Calculated properties

[r2SCAN+rVV10] CH3-functionalized a-SiO2 with 4.1 Si-CH3 sites per nm², surface C atom (bonded to 3 H, and to C of the adsorbate; 0.1 Å above the adsorbate-free surface's top heavy atom) beside reacted hexafluoroacetylacetone (enol) (turned into C6H5F6O2 (with CH3 from the slab, on Si)), at a coverage of 0.69/nm² (remark: one small patch, and a learned potential made the glass; other products may be lower): shortest bond length C-H = 1.08 Å, longest bond length C-H = 1.09 Å, bond length C-C (to the adsorbate) = 1.53 Å